With r2SCAN+rVV10, we obtain for monoclinic (P21/c) ZrO2 with Cd on 6.25% of the cation sites and compensating vacancies on 3.12% of the O sites (stress-free, one quasi-random Zr30Cd2O62 cell) (remark: not checked against measurements) a shortest edge of the pseudocubic cell of 5.158 Å, a middle edge of the pseudocubic cell of 5.200 Å and a longest edge of the pseudocubic cell of 5.332 Å.

With DFT (LDA), we obtain for monoclinic P21/c HfO2 doped with 12.5% Ti on the cation sites (εxx = εyy = -2% referred to the polar phase's (111) plane, this phase's own lowest-energy orientation, one SQS realization, Hf28Ti4O64) (remark: not checked against measurements; the monoclinic phase is strongly distorted) a shortest edge of the pseudocubic cell of 4.951 Å, a middle edge of the pseudocubic cell of 5.058 Å and a longest edge of the pseudocubic cell of 5.267 Å.

Calculations on antipolar orthorhombic (Pbca) ZrO2 with Sr on 3.12% of the cation sites and compensating vacancies on 1.56% of the O sites (clamped to the polar phase's (001) plane at +1% biaxial strain, in its own lowest orientation, one quasi-random Zr31SrO63 cell) with DFT-r2SCAN (remark: not checked against measurements) yield a shortest edge of the pseudocubic cell of 5.024 Å, a middle edge of the pseudocubic cell of 5.128 Å and a longest edge of the pseudocubic cell of 5.350 Å.

Calculations on tetragonal (P42/nmc) ZrO2 with Al on 6.25% of the cation sites, Ge on 3.12% of the cation sites and compensating vacancies on 1.56% of the O sites (stress-free, one quasi-random Zr29Al2GeO63 cell) with DFT-HSE06 (remark: not checked against measurements; the tetragonal cell is distorted, and is tetragonal only on average) yield a shortest edge of the pseudocubic cell of 5.068 Å, a middle edge of the pseudocubic cell of 5.068 Å and a longest edge of the pseudocubic cell of 5.191 Å.

Calculations on monoclinic (P21/c) Hf0.5Zr0.5O2 with Gd on 3.12% of the cation sites and F on 1.56% of the anion sites (stress-free, one quasi-random Zr16Hf15GdO63F cell) with DFT-r2SCAN (remark: not checked against measurements) yield a shortest edge of the pseudocubic cell of 5.149 Å, a middle edge of the pseudocubic cell of 5.213 Å and a longest edge of the pseudocubic cell of 5.325 Å.

With DFT-PBEsol, we obtain for Ce-doped t-ZrO2 (P42/nmc, 6.25% Ce on cation sites) (εxx = εyy = +2% referred to the polar phase's (111) plane, this phase's own lowest-energy orientation, one SQS realization, Zr30Ce2O64) (remark: not checked against measurements; the tetragonal cell is distorted, and is tetragonal only on average) a shortest edge of the pseudocubic cell of 5.122 Å, a middle edge of the pseudocubic cell of 5.126 Å and a longest edge of the pseudocubic cell of 5.257 Å.

Calculations on Ca-substituted m-phase HfO2 (P21/c) with a Ca cation fraction of 3.12% and a compensating O-vacancy fraction of 1.56% (εxx = εyy = -2% referred to the polar phase's (001) plane, this phase's own lowest-energy orientation, one SQS realization, Hf31CaO63) with DFT (LDA) (remark: not checked against measurements) yield a shortest edge of the pseudocubic cell of 4.881 Å, a middle edge of the pseudocubic cell of 5.082 Å and a longest edge of the pseudocubic cell of 5.312 Å.

With DFT-r2SCAN, we obtain for Yb-substituted m-phase ZrO2 (P21/c) with an Yb cation fraction of 18.8% and a compensating O-vacancy fraction of 4.69% (relaxed lattice parameters and positions (zero stress), one Zr26Yb6O61 SQS, no configurational averaging) (remark: not checked against measurements; the monoclinic phase is strongly distorted) a shortest edge of the pseudocubic cell of 5.207 Å, a middle edge of the pseudocubic cell of 5.210 Å and a longest edge of the pseudocubic cell of 5.346 Å.

With DFT (LDA), we obtain for antipolar Pbca ZrO2 co-doped with 3.12% Al and 3.12% Ga on the cation sublattice and charge-compensated by 1.56% vacancies on the O sublattice (relaxed lattice parameters and positions (zero stress), one Zr30AlGaO63 SQS, no configurational averaging) (remark: not checked against measurements) a shortest edge of the pseudocubic cell of 4.975 Å, a middle edge of the pseudocubic cell of 5.026 Å and a longest edge of the pseudocubic cell of 5.185 Å.

Calculations on m-phase HfO2 (P21/c) containing lanthanum at 3.12% and tantalum at 3.12% of all cations (relaxed lattice parameters and positions (zero stress), one Hf30LaTaO64 SQS, no configurational averaging) with DFT-PBEsol (remark: not checked against measurements) yield a shortest edge of the pseudocubic cell of 5.114 Å, a middle edge of the pseudocubic cell of 5.191 Å and a longest edge of the pseudocubic cell of 5.278 Å.

Calculations on non-polar orthorhombic (Pbcn) HfO2 with La on 3.12% of the cation sites, Al on 3.12% of the cation sites and compensating vacancies on 1.56% of the O sites (stress-free, one quasi-random Hf30LaAlO63 cell) with r2SCAN+rVV10 (remark: not checked against measurements) yield a shortest edge of the pseudocubic cell of 4.922 Å, a middle edge of the pseudocubic cell of 5.187 Å and a longest edge of the pseudocubic cell of 5.654 Å.

With DFT (LDA), we obtain for tetragonal HfO2:La,P (P42/nmc, 9.38% La and 9.38% P relative to all cations) (relaxed lattice parameters and positions (zero stress), one Hf26La3P3O64 SQS, no configurational averaging) (remark: not checked against measurements; the tetragonal cell is distorted, and is tetragonal only on average) a shortest edge of the pseudocubic cell of 5.071 Å, a middle edge of the pseudocubic cell of 5.089 Å and a longest edge of the pseudocubic cell of 5.140 Å.

Calculations on non-polar orthorhombic (Pbcn) HfO2 (clamped to the polar phase's (001) plane at -3% biaxial strain, in its own lowest orientation) with r2SCAN+rVV10 (remark: not checked against measurements) yield a shortest edge of the pseudocubic cell of 4.868 Å, a middle edge of the pseudocubic cell of 5.074 Å and a longest edge of the pseudocubic cell of 5.793 Å.

With DFT-r2SCAN, we obtain for monoclinic P21/c Hf0.5Zr0.5O2 doped with 6.25% Ti on the cation sites (εxx = εyy = -1% referred to the polar phase's (111) plane, this phase's own lowest-energy orientation, one SQS realization, Hf15Zr15Ti2O64) (remark: not checked against measurements; the monoclinic phase is strongly distorted) a shortest edge of the pseudocubic cell of 5.055 Å, a middle edge of the pseudocubic cell of 5.164 Å and a longest edge of the pseudocubic cell of 5.385 Å.

Calculations on monoclinic (P21/c) ZrO2 with uncompensated vacancies on 1.56% of the O sites (clamped to the polar phase's (001) plane at -2% biaxial strain, in its own lowest orientation, Zr32O63 cell) with DFT (LDA) (remark: not checked against measurements) yield a shortest edge of the pseudocubic cell of 4.916 Å, a middle edge of the pseudocubic cell of 5.108 Å and a longest edge of the pseudocubic cell of 5.305 Å.

Calculations on polar orthorhombic (Pca21) Hf0.5Zr0.5O2 with Y on 6.25% of the cation sites and compensating vacancies on 1.56% of the O sites (εxx = εyy = -3% referred to the polar phase's (111) plane, this phase's own lowest-energy orientation, one SQS realization, Hf15Zr15Y2O63) with DFT (LDA) (remark: not checked against measurements) yield a shortest edge of the pseudocubic cell of 4.976 Å, a middle edge of the pseudocubic cell of 5.009 Å and a longest edge of the pseudocubic cell of 5.133 Å.